When the gas-phase addition Mo((CH3)3CN)2Cl2 + N2H4 → Mo((CH3)3CNH)((CH3)3CN)(NH2NH)Cl2 is calculated with ωB97X-D3(BJ), the Hirshfeld charge of Mo in the first reactant is 0.70 e, the internuclear distance of the reacting H–N bond in the second reactant is 1.02 Å and the H-N Mayer BO (reacting bond, reactant 2) is 0.99.